Relaxed structures from a DFT study of Au on Ga's site at the As core of the Frank partial of vacancy type in GaAs (F-43m)

They can include metastable forms and reference structures, such as a clean host or a free molecule. Learned potentials proposed many of the starting structures, and made any amorphous part.

The defect in the dipole's cell (As308AuGa307, charge +1), relaxed in r2SCAN:
616
Lattice="21.3215 -21.2769 -1.8854 20.0624 21.2769 1.9412 0 0 16.0337" pbc="T T T"
Ga 10.259 -3.63 -0.052
Ga 23.978 -14.355 0.04
As 23.999 -11.889 0.042
Ga 26.331 -11.074 0.008
As 26.304 -8.607 0.032
Ga 28.538 -7.613 0.014
As 33.068 -7.43 0.044
Ga 7.861 -6.652 0.037
As 28.501 -5.204 0.032
As 14.836 -4.943 0.049
Ga 24.01 -4.556 0.043
As 7.896 -4.189 0.023
Ga 30.545 -3.879 0.045
Ga 3.338 -2.982 0.028
As 24.099 -2.119 0.04
Ga 29.53 -1.692 0.043
Ga 26.36 -1.225 0.024
As 3.473 -0.505 0.042
As 37.706 -0.349 0.048
As 19.106 -18.34 0.09
Ga 21.494 -17.583 0.089
As 21.608 -15.121 0.064
Ga 16.956 -14.1 0.074
As 17.009 -11.633 0.066
Ga 19.359 -10.952 0.061
Ga 12.437 -10.407 0.074
As 19.383 -8.5 0.058
As 12.446 -7.951 0.083
Ga 21.709 -7.763 0.051
Ga 14.812 -7.382 0.054
Ga 35.273 -6.244 0.06
As 21.706 -5.315 0.051
Ga 17.186 -4.323 0.06
As 35.276 -3.721 0.056
Ga 37.636 -2.843 0.058
As 17.231 -1.901 0.077
Ga 19.551 -1.169 0.064
Ga 12.559 -0.568 0.053
Au 11.291 4.351 0.489
As 12.535 1.846 0.856
Ga 9.453 7.564 1.84
Ga 7.411 3.502 1.909
As 7.397 6.115 1.945
As 9.537 10.041 1.872
Ga 11.69 11.351 1.926
Ga 27.479 -14.32 2.022
As 27.494 -11.811 2.04
Ga 22.837 -11.06 2.05
Ga 29.695 -10.623 2.02
As 29.762 -8.156 2.039
Ga 25.161 -7.79 2.039
As 8.96 -7.572 2.049
As 25.149 -5.333 2.045
Ga 27.4 -4.39 2.034
As 31.88 -4.255 2.049
Ga 13.709 -4.07 2.035
As 4.485 -3.862 2.03
Ga 6.867 -3.203 2.036
As 27.717 -1.957 2.038
As 13.666 -1.65 2.019
Ga 22.993 -1.254 2.048
As 7.122 -0.714 2.028
As 34.065 -0.297 2.042
Ga 4.788 0.293 2.017
Ga 31.874 0.995 2.032
As 22.983 1.174 2.043
Ga 25.292 1.949 2.032
As 4.97 2.791 2.003
As 32.157 3.477 2.022
Ga 34.543 4.033 2.023
As 25.3 4.357 2.022
As 18.509 4.542 2.02
Ga 27.648 4.922 2.019
Ga 20.81 5.308 2.014
As 34.659 6.52 2.011
As 27.729 7.356 2.004
As 14.117 7.727 1.964
As 20.848 7.745 1.996
Ga 30.11 7.859 2.006
Ga 23.164 8.477 1.997
Ga 16.367 8.619 1.985
As 30.129 10.316 1.996
As 23.189 10.918 1.983
As 16.325 11.054 1.968
Ga 25.53 11.594 1.987
Ga 18.628 11.878 1.974
As 25.558 14.039 1.975
As 18.638 14.33 1.961
Ga 20.975 15.1 1.967
As 21.032 17.556 1.957
As 22.678 -18.412 2.098
Ga 17.94 -17.487 2.092
As 25.132 -15.163 2.062
As 18.075 -15.009 2.076
Ga 20.442 -14.281 2.069
As 20.495 -11.817 2.063
As 13.554 -11.336 2.068
Ga 15.908 -10.714 2.07
As 22.849 -8.599 2.053
As 15.924 -8.259 2.066
Ga 18.275 -7.623 2.063
Ga 11.309 -6.964 2.055
Ga 31.887 -6.774 2.051
As 18.291 -5.183 2.064
As 11.312 -4.477 2.051
Ga 20.609 -4.458 2.058
Ga 34.053 -2.92 2.053
As 20.682 -2.019 2.057
Ga 16.064 -1.052 2.055
Ga 38.946 0.458 2.05
As 16.228 1.343 2.066
Ga 18.507 2.114 2.051
Ga 14.037 5.346 2.207
As 11.649 4.911 2.859
As 12.696 1.614 3.339
As 10.844 7.05 3.75
Ga 12.928 8.372 3.949
As 19.959 20.875 3.946
Ga 26.294 -11.061 4.049
As 12.449 -7.935 4.036
Ga 28.517 -7.59 4.039
As 28.491 -5.189 4.045
Ga 3.342 -2.97 4.025
As 17.227 -1.889 4.045
Ga 29.527 -1.694 4.023
Ga 19.548 -1.16 4.045
As 3.481 -0.488 3.997
Ga 1.15 0.393 3.994
As 30.533 0.497 4.04
Ga 35.358 0.523 4.038
As 26.394 1.148 4.047
Ga 21.851 2.02 4.044
Ga 15.039 2.152 4.006
As 8.517 2.589 4.027
As 35.618 3.052 4.032
Ga 3.751 3.636 3.98
As 28.736 4.114 4.042
As 21.904 4.454 4.028
Ga 31.125 4.477 4.038
Ga 24.216 5.191 4.037
As 31.217 6.935 4.016
Ga 33.584 7.479 4.018
As 24.276 7.62 4.002
As 17.46 7.796 4.003
Ga 26.617 8.271 3.987
Ga 19.754 8.596 4.008
As 26.647 10.704 3.985
As 12.902 10.784 3.95
As 19.758 11.04 3.984
Ga 29.022 11.245 3.997
Ga 15.149 11.808 3.968
Ga 22.083 11.794 3.987
As 22.116 14.246 3.974
As 15.151 14.276 3.954
Ga 24.467 14.95 3.982
Ga 17.47 15.141 3.962
As 17.498 17.607 3.951
Ga 19.865 18.4 3.957
As 19.106 -18.341 4.1
Ga 21.494 -17.586 4.102
As 21.59 -15.123 4.082
Ga 23.949 -14.353 4.07
Ga 16.959 -14.105 4.08
As 23.976 -11.888 4.065
As 17.014 -11.638 4.071
Ga 19.366 -10.954 4.072
Ga 12.444 -10.392 4.055
As 26.291 -8.598 4.052
As 19.387 -8.501 4.067
Ga 21.714 -7.767 4.062
Ga 14.81 -7.35 4.067
As 33.068 -7.437 4.061
Ga 7.861 -6.648 4.057
Ga 35.274 -6.246 4.069
As 21.71 -5.319 4.061
As 14.823 -4.902 4.063
Ga 24.015 -4.563 4.055
Ga 17.181 -4.312 4.062
As 7.896 -4.179 4.059
Ga 30.545 -3.88 4.052
As 35.274 -3.723 4.056
Ga 37.633 -2.843 4.066
As 24.098 -2.125 4.056
Ga 26.359 -1.233 4.053
Ga 12.66 -0.727 4.067
As 37.704 -0.348 4.053
Ga 8.217 0.089 4.127
As 19.546 1.272 4.079
As 15.23 4.531 4.118
Ga 17.483 5.368 4.061
Ga 10.261 -3.645 4.159
Ga 10.944 3.1 4.326
As 10.334 -1.219 4.788
Ga 28.61 1.824 4.8
Ga 9.537 7.386 5.835
As 7.356 6.143 5.905
As 9.587 9.92 5.868
Ga 27.494 -14.326 6.05
Ga 29.714 -10.65 6.001
As 29.772 -8.175 6.026
As 4.461 -3.861 6.035
Ga 4.652 0.327 6.021
Ga 31.932 0.874 6.041
As 22.933 1.165 6.047
Ga 25.214 1.912 6.038
As 4.942 2.81 5.993
As 32.155 3.413 6.03
Ga 7.36 3.591 6.005
Ga 34.529 4.024 6.034
As 25.336 4.341 6.026
Ga 27.67 5.057 6.023
Ga 20.831 5.296 6.05
As 34.66 6.512 6.024
As 14.007 7.543 5.957
As 27.716 7.454 6.011
As 20.869 7.737 6.007
Ga 30.114 7.879 6.013
Ga 16.265 8.531 5.994
Ga 23.18 8.482 6.007
As 30.139 10.332 6.003
As 23.197 10.921 5.993
As 16.29 10.993 5.974
Ga 11.679 11.344 5.953
Ga 25.541 11.579 5.997
Ga 18.599 11.85 5.983
As 25.564 14.029 5.988
As 18.626 14.311 5.969
Ga 20.968 15.093 5.974
As 21.033 17.554 5.962
As 22.685 -18.411 6.111
Ga 17.937 -17.485 6.1
As 25.141 -15.16 6.076
As 18.074 -15.005 6.09
Ga 20.44 -14.279 6.09
As 20.496 -11.814 6.081
As 27.501 -11.817 6.051
As 13.544 -11.315 6.072
Ga 22.839 -11.057 6.079
Ga 15.906 -10.723 6.071
As 22.85 -8.596 6.071
As 15.922 -8.272 6.06
Ga 25.164 -7.79 6.067
As 8.977 -7.584 6.056
Ga 18.271 -7.623 6.068
Ga 11.36 -7.093 6.068
Ga 31.883 -6.767 6.059
As 25.151 -5.333 6.064
As 18.281 -5.184 6.066
As 11.403 -4.662 6.067
Ga 20.599 -4.461 6.061
Ga 27.406 -4.397 6.061
As 31.879 -4.247 6.058
Ga 13.729 -3.981 6.068
Ga 6.826 -3.18 6.056
Ga 34.067 -2.935 6.061
As 20.646 -2.024 6.061
As 27.736 -1.964 6.054
As 13.832 -1.523 6.081
Ga 22.963 -1.263 6.054
Ga 16.19 -1.021 6.07
As 6.91 -0.652 6.073
As 34.124 -0.327 6.051
Ga 38.953 0.456 6.059
As 16.043 1.382 6.115
Ga 18.382 2.119 6.071
As 18.534 4.542 6.083
Ga 13.909 5.09 6.079
As 12.123 3.42 6.42
As 10.373 -1.191 7.32
Ga 28.61 1.825 7.274
As 10.711 6.874 7.846
Ga 8.321 0.195 7.945
As 12.878 10.685 7.95
As 14.834 -4.942 8.049
As 7.91 -4.186 8.035
Ga 10.27 -3.622 7.969
Ga 3.344 -2.967 8.04
Ga 26.354 -1.226 8.042
As 3.482 -0.483 8.047
Ga 1.15 0.394 8.029
As 30.53 0.497 8.041
As 26.392 1.154 8.033
As 19.554 1.262 8.049
As 8.579 2.81 8.026
As 35.618 3.05 8.038
Ga 3.762 3.64 7.999
As 28.734 4.121 8.012
Ga 31.125 4.478 8.017
Ga 24.231 5.189 8.02
As 31.218 6.937 8.016
Ga 33.58 7.494 8.021
As 24.277 7.618 8.016
As 17.455 7.792 7.994
Ga 12.836 8.224 7.95
Ga 26.618 8.267 8.033
Ga 19.751 8.59 7.999
As 26.646 10.699 8.011
As 19.755 11.035 7.987
Ga 29.019 11.239 8.007
Ga 15.116 11.772 7.967
Ga 22.08 11.791 7.992
As 22.111 14.244 7.981
As 15.139 14.255 7.961
Ga 24.46 14.949 7.984
Ga 17.461 15.132 7.968
As 17.497 17.603 7.958
Ga 19.87 18.401 7.964
As 19.982 20.878 7.953
As 19.103 -18.339 8.105
Ga 21.491 -17.581 8.108
As 21.607 -15.119 8.096
Ga 23.977 -14.352 8.098
Ga 16.956 -14.097 8.092
As 24.004 -11.887 8.084
As 17.009 -11.629 8.082
Ga 26.34 -11.078 8.092
Ga 19.359 -10.949 8.082
Ga 12.438 -10.405 8.089
As 26.311 -8.612 8.071
As 19.38 -8.496 8.076
As 12.447 -7.949 8.097
Ga 21.707 -7.761 8.072
Ga 28.554 -7.637 8.064
Ga 14.814 -7.379 8.06
As 33.066 -7.44 8.063
Ga 7.866 -6.653 8.052
Ga 35.269 -6.249 8.077
As 21.701 -5.313 8.069
As 28.511 -5.222 8.059
Ga 24.006 -4.555 8.063
Ga 17.183 -4.32 8.074
Ga 30.546 -3.883 8.066
As 35.274 -3.725 8.072
Ga 37.633 -2.845 8.074
As 24.091 -2.118 8.058
As 17.227 -1.898 8.095
Ga 29.528 -1.696 8.06
Ga 19.547 -1.169 8.08
Ga 12.692 -0.589 8.074
As 37.703 -0.35 8.064
Ga 35.358 0.521 8.062
Ga 21.857 2.014 8.055
As 21.927 4.448 8.051
As 15.125 4.534 8.116
Ga 17.4 5.365 8.08
Ga 14.957 2.131 8.223
Ga 10.707 4.37 8.151
As 12.599 1.744 8.846
Ga 9.444 7.575 9.779
As 7.368 6.15 9.944
As 9.534 10.032 9.933
Ga 11.688 11.34 9.948
As 4.493 -3.855 10.039
Ga 6.879 -3.194 10.034
As 7.15 -0.687 10.008
Ga 4.796 0.296 10.025
Ga 31.874 0.994 10.048
Ga 25.289 1.949 10.049
As 4.955 2.797 10.017
As 32.157 3.477 10.037
Ga 7.361 3.569 10.019
Ga 34.544 4.034 10.04
As 25.302 4.357 10.044
Ga 27.65 4.921 10.038
Ga 20.821 5.305 10.049
As 34.66 6.52 10.028
As 27.731 7.355 10.022
As 14.087 7.675 9.959
As 20.851 7.743 10.014
Ga 30.111 7.858 10.023
Ga 23.166 8.478 10.015
Ga 16.335 8.6 9.986
As 30.131 10.314 10.012
As 23.192 10.92 10
As 16.31 11.039 9.976
Ga 25.532 11.596 10.003
Ga 18.616 11.871 9.986
As 25.563 14.042 9.99
As 18.636 14.325 9.975
Ga 20.975 15.102 9.982
As 21.036 17.56 9.972
As 22.672 -18.416 10.111
Ga 17.94 -17.486 10.109
As 25.175 -15.171 10.103
As 18.074 -15.007 10.096
Ga 27.556 -14.353 10.098
Ga 20.441 -14.281 10.097
As 20.493 -11.816 10.085
As 27.557 -11.838 10.101
As 13.553 -11.336 10.083
Ga 22.835 -11.058 10.081
Ga 15.906 -10.71 10.085
As 22.848 -8.597 10.074
As 15.919 -8.255 10.081
As 29.79 -8.203 10.078
Ga 25.162 -7.788 10.069
As 8.959 -7.581 10.063
Ga 18.27 -7.619 10.081
Ga 11.307 -6.97 10.071
Ga 31.886 -6.784 10.077
As 25.147 -5.331 10.064
As 18.283 -5.178 10.083
As 11.316 -4.486 10.071
Ga 20.602 -4.455 10.075
Ga 27.401 -4.391 10.051
As 31.884 -4.26 10.065
Ga 13.725 -4.117 10.063
Ga 34.053 -2.922 10.07
As 20.673 -2.016 10.078
As 27.715 -1.958 10.051
As 13.689 -1.723 10.061
Ga 22.985 -1.252 10.067
Ga 16.065 -1.069 10.092
As 34.065 -0.298 10.059
Ga 38.944 0.459 10.064
As 22.978 1.176 10.062
As 16.245 1.326 10.108
Ga 18.515 2.101 10.078
As 18.527 4.531 10.07
Ga 13.988 5.276 10.124
Ga 29.808 -10.695 10.176
As 11.575 4.745 10.511
As 12.761 1.46 11.392
As 10.855 6.883 11.612
Ga 12.886 8.329 11.937
Ga 3.337 -2.984 12.033
Ga 29.53 -1.695 12.039
As 3.469 -0.507 11.991
Ga 1.145 0.389 12.002
Ga 15.035 2.135 12.045
As 8.502 2.535 12.041
As 35.619 3.053 12.048
Ga 3.743 3.628 12.011
As 31.217 6.935 12.033
Ga 33.583 7.48 12.034
As 24.274 7.618 12.02
As 17.44 7.793 12.008
Ga 26.616 8.269 12.004
Ga 19.739 8.59 12.016
As 26.645 10.701 12.001
As 12.882 10.763 11.973
As 19.751 11.037 11.996
Ga 29.021 11.239 12.012
Ga 15.126 11.79 11.973
Ga 22.078 11.793 12
As 22.116 14.247 11.988
As 15.147 14.266 11.968
Ga 24.47 14.953 11.994
Ga 17.465 15.136 11.975
As 17.495 17.603 11.966
Ga 19.863 18.397 11.97
As 19.955 20.873 11.957
As 19.108 -18.341 12.117
Ga 21.498 -17.588 12.121
As 21.605 -15.125 12.101
Ga 23.972 -14.361 12.096
Ga 16.954 -14.104 12.097
As 23.989 -11.893 12.084
As 17.007 -11.636 12.088
Ga 26.315 -11.079 12.073
Ga 19.358 -10.952 12.088
Ga 12.442 -10.396 12.072
As 26.302 -8.608 12.07
As 19.381 -8.499 12.083
As 12.447 -7.941 12.053
Ga 21.708 -7.763 12.077
Ga 28.529 -7.593 12.054
Ga 14.811 -7.364 12.095
As 33.09 -7.419 12.079
Ga 7.854 -6.659 12.066
Ga 35.283 -6.237 12.084
As 21.706 -5.315 12.077
As 28.492 -5.191 12.059
As 14.825 -4.922 12.101
Ga 24.01 -4.556 12.069
Ga 17.178 -4.317 12.09
As 7.887 -4.194 12.062
Ga 30.546 -3.882 12.065
As 35.279 -3.717 12.073
Ga 37.636 -2.84 12.081
As 24.096 -2.12 12.071
As 17.223 -1.894 12.085
Ga 19.544 -1.163 12.074
Ga 26.359 -1.23 12.067
Ga 12.673 -0.824 12.128
As 37.706 -0.346 12.069
Ga 8.205 0.051 12.135
As 30.534 0.497 12.057
Ga 35.359 0.523 12.054
As 26.394 1.15 12.062
As 19.547 1.268 12.111
Ga 21.852 2.017 12.069
Ga 10.975 2.951 12.12
As 28.739 4.114 12.06
As 15.139 4.528 12.104
As 21.906 4.451 12.06
Ga 31.128 4.477 12.055
Ga 24.217 5.189 12.062
Ga 17.414 5.361 12.069
Ga 10.252 -3.666 12.178
As 10.318 -1.25 12.814
Ga 28.612 1.824 12.816
Ga 9.932 6.173 13.785
Ga 29.799 -10.656 13.92
As 7.436 5.917 13.936
Ga 27.597 -14.36 14.049
As 27.564 -11.836 14.043
As 29.78 -8.174 14.042
Ga 4.614 0.273 14.028
As 4.9 2.735 14.002
As 32.156 3.413 14.047
As 25.341 4.34 14.046
Ga 27.673 5.057 14.041
Ga 13.842 5.212 14.035
As 34.657 6.512 14.041
As 27.715 7.454 14.028
As 14.018 7.628 13.967
As 20.855 7.736 14.019
Ga 30.113 7.878 14.03
Ga 23.17 8.477 14.021
Ga 16.28 8.572 14.001
As 9.787 9.767 13.95
As 30.136 10.331 14.021
As 23.188 10.915 14.007
As 16.292 11.021 13.986
Ga 11.635 11.373 13.973
Ga 25.534 11.573 14.011
Ga 18.601 11.858 13.996
As 25.557 14.023 14.003
As 18.627 14.316 13.983
Ga 20.967 15.092 13.988
As 21.029 17.551 13.975
As 22.689 -18.415 14.13
Ga 17.939 -17.486 14.117
As 25.2 -15.174 14.079
As 18.071 -15.007 14.104
Ga 20.437 -14.281 14.099
As 20.491 -11.816 14.092
As 13.542 -11.316 14.091
Ga 22.831 -11.056 14.082
Ga 15.904 -10.726 14.092
As 22.847 -8.595 14.08
As 15.922 -8.278 14.088
Ga 25.16 -7.783 14.068
As 8.97 -7.585 14.072
Ga 18.269 -7.627 14.088
Ga 11.356 -7.104 14.085
Ga 31.881 -6.762 14.068
As 25.149 -5.328 14.073
As 18.283 -5.189 14.088
As 11.398 -4.677 14.088
Ga 20.601 -4.463 14.081
Ga 27.402 -4.387 14.066
As 31.88 -4.242 14.074
Ga 13.725 -4.001 14.11
As 4.442 -3.881 14.05
Ga 6.805 -3.217 14.06
Ga 34.069 -2.933 14.077
As 20.652 -2.027 14.083
As 27.738 -1.956 14.065
Ga 22.968 -1.264 14.073
Ga 16.169 -1.02 14.104
As 6.864 -0.715 14.055
As 34.127 -0.326 14.068
Ga 38.956 0.457 14.075
Ga 31.934 0.874 14.058
As 22.938 1.164 14.068
Ga 25.218 1.911 14.056
Ga 18.374 2.122 14.098
Ga 7.318 3.413 14.097
Ga 34.53 4.024 14.051
As 11.539 4.271 14.067
As 18.487 4.546 14.092
Ga 20.797 5.296 14.063
As 13.814 -1.544 14.158
As 16.03 1.389 14.156
As 10.278 -1.202 15.342
Ga 28.612 1.827 15.29
Ga 8.165 0.183 15.965
Ga 1.151 0.39 16.048
As 8.637 2.622 16.015
Ga 3.773 3.62 16.015
As 28.736 4.122 16.029
Ga 31.127 4.479 16.035
Ga 24.224 5.189 16.032
As 10.813 6.842 15.991
As 31.216 6.937 16.034
Ga 33.579 7.494 16.039
As 24.272 7.617 16.031
As 17.442 7.796 16.007
Ga 12.874 8.284 15.984
Ga 26.614 8.266 16.049
Ga 19.742 8.585 16.014
As 12.895 10.735 15.963
As 26.641 10.697 16.027
As 19.748 11.031 16.002
Ga 29.014 11.238 16.024
Ga 15.13 11.788 15.994
Ga 22.073 11.783 16.008
As 22.101 14.234 15.997
As 15.149 14.268 15.979
Ga 24.449 14.935 16
Ga 17.468 15.139 15.986
As 17.5 17.608 15.974
Ga 19.872 18.402 15.98
As 19.985 20.877 15.968
As 30.532 0.5 16.057
Ga 35.36 0.522 16.08
As 26.397 1.155 16.051
As 19.555 1.263 16.067
Ga 21.857 2.015 16.072
As 35.619 3.05 16.056
As 21.918 4.449 16.056
As 15.005 4.58 16.115
Ga 17.323 5.367 16.075
Ga 14.927 2.181 16.241
